Simulation summary

Task: estimate the r2SCAN meta-GGA result for the (010) Ba2 S4 Si1 surface [P2₁/m].
Answer: surface formation energy 0.4 J/m2